DFT results

| crystal | space group | system | theory | remark | result |
|---|---|---|---|---|---|
| the gas-phase addition Nb((CH3)3CN)(N(CH3)2)3 + SiH4 → NbH(SiH3NC(CH3)3)(N(CH3)2)3 | - | - | transition-state theory with Eckart tunneling on ωB97M-V//ωB97X-D3(BJ) | not checked against measurements; may be far slower at low pressure | log10 of the rate constant in cm³ molecule⁻¹ s⁻¹ (100 °C, high-pressure limit) -23.3; log10 of the rate constant in cm³ molecule⁻¹ s⁻¹ (200 °C, high-pressure limit) -21.4; log10 of the rate constant in cm³ molecule⁻¹ s⁻¹ (300 °C, high-pressure limit) -20.1; log10 of the rate constant in cm³ molecule⁻¹ s⁻¹ (400 °C, high-pressure limit) -19.1 |
| wurtzite AlN doped with 8.33% Gd on the cation sites | - | (0001) epitaxial film, biaxial strain of -2%, alloy modelled by one Al44Gd4N48 SQS, spatially uniform P reversal passing through hexagonal BN-like layers | HSE06 on r²SCAN+rVV10 geometries | not checked against measurements | switching barrier 574.6 meV per formula unit |
| atomic O adsorbed on Rh(211) | - | - | rev-vdW-DF2 | - | shortest bond from adsorbate O to surface Rh 1.88 Å |
| diamond cubic Si | Fd-3m | Ta on Si's site, in its lowest form at each charge | DFT (r2SCAN) | - | relaxation volume (charge -1, Fermi level at the valence band top) 9.1 Å³; relaxation volume (charge -1, Fermi level at the conduction band bottom) 12.0 Å³; slope of the formation energy with tensile biaxial strain in the (001) plane (charge -1, Fermi level at the valence band top) -70 meV/%; slope of the formation energy with tensile strain under uniaxial stress along [110] (charge -1, Fermi level at the valence band top) -33 meV/% |
| bare Ru(0001) | - | tricarbonyl(1,3-cyclohexadiene)ruthenium adsorbed on a full inhibitor layer of butanethiol (bound by BuSH → C4H9S* + ½ H2; 5.7 per nm²), 1.57 nm² cell | optB88-vdW//r²SCAN+rVV10 | not checked against measurements | molecular adsorption energy (negative if bound) -0.61 eV |
| isolated Ir adatom on strained Ta(110) (in-plane εxx = εyy = −1.5%) | - | - | DFT-PBEsol | not checked against measurements | hopping diffusion barrier in the easiest direction 0.745 eV |
| Al2O3 | - | recoiling O atom, corundum structure, bonded to 4 Al, 190-atom cell at 0 K, kicked about 3° off [0001], 49° from pointing at a bonded neighbour, on a line that passes 0.3 Å from the O atom 4.3 Å ahead, one trajectory after a recoil of 35.7 eV | r²SCAN molecular dynamics | - | kinetic energy of the struck atom (at 28.11 fs) 3.04 eV; kinetic energy of the struck atom (at 41.17 fs) 0.81 eV; kinetic energy of the struck atom (at 63.27 fs) 0.03 eV; kinetic energy of the struck atom (at 94.27 fs) 0.27 eV; kinetic energy of the struck atom (at 141.71 fs) 0.46 eV; kinetic energy of the struck atom (at 209.09 fs) 0.02 eV |
| isolated system of one neutral titanium atom and one neutral chromium atom | - | lowest-lying state found, central collision (b = 0), energy in the centre-of-mass frame | scalar-relativistic Hartree-Fock | not checked against measurements | distance of closest approach (at 10 eV) 1.493 Å; distance of closest approach (at 30 eV) 1.176 Å; distance of closest approach (at 100 eV) 0.900 Å; distance of closest approach (at 300 eV) 0.694 Å; distance of closest approach (at 1000 eV) 0.501 Å; distance of closest approach (at 3000 eV) 0.3346 Å |
| SiO2 on the polar faces of 4H-SiC (model 3) | - | Si atom (bonded to 4 C at 1.80 to 1.92 Å; 1.8 Å from the defect's centre; 1.3 Å into the 4H-SiC from the interface at the C face (000-1) of 4H-SiC) at a C dangling bond (backed by three Si) (charge -1; 0.7 Å into the 4H-SiC from the interface at the C face (000-1) of 4H-SiC) in a stack | PBEsol ΔSCF on HSE06 geometries | atoms' shifts narrowly missed their lab check; one small model of the interface; the frozen core made Si's shifts 12% too large in test molecules | core-level Si 2p binding-energy shift (relative to the mean line inside the 4H-SiC without the defect) -0.73 eV; initial-state part of the Si 2p shift (relative to the mean line inside the 4H-SiC without the defect) -0.82 eV; final-state (screening) part of the Si 2p shift (relative to the mean line inside the 4H-SiC without the defect) 0.09 eV |
| In-Ga-Zn oxide (amorphous, 1:1:4 metal atomic ratio) | - | Zn atom (bonded to 4 O; 2.59 Å from the defect) at interstitial H (charge -1; as a hydroxyl; nearest metals In at 2.4 Å, Zn at 2.5 Å, In at 2.6 Å, Zn at 2.6 Å and Ga at 3.5 Å) | DFT (r2SCAN) | not checked against measurements; a learned potential made the glass; it may ionize in a larger cell; metals trap two of the electrons, and in HSE06 such forms are almost never as stable as charge +1; without the cell's charged background, about 0.2 eV higher per unit of positive charge; with the core hole its sign may differ | initial-state Zn 1s binding-energy shift (relative to its element's mean in the defect-free film) -0.11 eV; initial-state Zn 1s binding-energy shift (relative to the same atom without the defect) -0.17 eV |
| aqueous [In(HS)(H2O)5]²⁺ | - | distorted octahedral, singlet; ligand, in any protonation state: sulfide | B3LYP-D4/C-PCM with no outer waters | - | highest harmonic wavenumber 3801 cm-1 |
| amorphous ternary oxide containing indium and zinc in a mole ratio of 1 to 1 | - | Zn atom (neighbours O at 1.95, 2.00, 2.01 and 2.05 Å; nearest metal In at 3.00 Å), quenched, defect-free, sample ID 2 | HSE06 ΔSCF on r²SCAN geometries | not checked against measurements; a learned potential made the glass | core-level Zn 2p binding-energy shift (relative to its element's mean in the defect-free film) 0.33 eV |